Relaxed structures from a DFT study of one impact of a neutral 25 eV Ar atom on a monolayer of WS2; incident along the normal, aimed at a point 0.1 Å from the highest atom, on a line that passes 0.10 Å from S at the top and 1.73 Å from W 1.6 Å below the top

They can include metastable forms, forms that only their symmetry keeps from distorting, and reference structures, such as a clean host or a free molecule. Many lattices were held, and may come from another functional. Learned potentials proposed many of the starting structures, and made any amorphous part.

A slab after an impact (70 S and 36 W atoms), relaxed in r2SCAN:
106
Lattice="-9.5117 16.4748 0 -9.5117 -16.4748 0 0 0 17.1" pbc="T T F"
S -11.086 -10.097 1.948
S -14.292 -4.544 1.948
S -11.132 0.924 1.948
S -7.927 0.922 1.95
S -4.722 0.924 1.949
S -12.701 3.655 1.947
S -9.519 3.662 1.946
S -6.334 3.662 1.947
S -3.152 3.653 1.946
S -14.282 6.38 1.948
S -11.104 6.408 1.946
S -7.927 6.411 1.946
S -4.75 6.406 1.947
S -12.681 9.156 1.95
S -9.512 9.165 1.947
S -6.343 9.165 1.948
S -11.077 11.931 1.949
S -7.929 11.927 1.946
S -9.467 -12.92 1.954
S -7.928 -10.101 1.951
S -12.687 -7.319 1.95
S -9.515 -7.33 1.95
S -6.342 -7.329 1.95
S -11.111 -4.566 1.951
S -7.928 -4.571 1.951
S -4.746 -4.566 1.95
S -12.717 -1.807 1.952
S -9.524 -1.819 1.95
S -6.332 -1.819 1.951
S -3.14 -1.808 1.954
S -15.927 -1.733 1.952
S -14.386 0.934 1.954
S -1.468 0.931 1.953
S -15.9 3.557 1.954
S -9.445 14.744 1.952
W -9.347 -14.738 3.509
W -7.927 -11.955 3.51
W -11.074 -11.938 3.509
W -12.674 -9.161 3.508
W -9.51 -9.172 3.509
W -6.346 -9.171 3.508
W -14.275 -6.387 3.509
W -11.101 -6.404 3.509
W -7.928 -6.409 3.509
W -4.755 -6.404 3.509
W -9.52 -3.653 3.509
W -6.336 -3.653 3.509
W -15.881 -3.613 3.509
W -12.704 -3.642 3.509
W -3.153 -3.642 3.51
W -14.323 -0.879 3.51
W -11.121 -0.902 3.509
W -7.928 -0.908 3.509
W -4.735 -0.902 3.51
W -1.534 -0.881 3.512
W -17.442 -0.717 3.509
W -16.018 1.741 3.51
W -12.731 1.836 3.51
W -9.528 1.832 3.507
W -6.327 1.832 3.508
W -3.121 1.835 3.51
W -14.291 4.54 3.509
W -11.109 4.575 3.507
W -7.927 4.578 3.507
W -4.745 4.574 3.51
W -12.693 7.315 3.508
W -9.515 7.328 3.507
W -6.34 7.328 3.508
W -11.093 10.087 3.509
W -7.928 10.086 3.51
W -9.489 12.861 3.51
S -9.467 -12.921 5.066
S -11.086 -10.096 5.07
S -7.928 -10.099 5.068
S -12.687 -7.32 5.067
S -9.514 -7.33 5.067
S -6.342 -7.33 5.067
S -11.111 -4.566 5.068
S -7.928 -4.572 5.067
S -4.747 -4.567 5.068
S -14.292 -4.545 5.07
S -12.716 -1.807 5.068
S -9.524 -1.819 5.067
S -6.332 -1.82 5.068
S -3.142 -1.809 5.07
S -15.928 -1.733 5.068
S -14.386 0.936 5.068
S -11.13 0.925 5.07
S -7.928 0.923 5.067
S -4.723 0.925 5.071
S -1.469 0.935 5.071
S -15.899 3.557 5.068
S -12.699 3.657 5.073
S -9.519 3.662 5.068
S -6.336 3.662 5.069
S -3.153 3.654 5.074
S -14.281 6.381 5.07
S -11.104 6.408 5.069
S -7.928 6.411 5.068
S -4.751 6.408 5.069
S -12.681 9.155 5.067
S -9.513 9.164 5.069
S -6.343 9.164 5.07
S -11.076 11.929 5.071
S -7.929 11.925 5.074
S -9.442 14.743 5.07
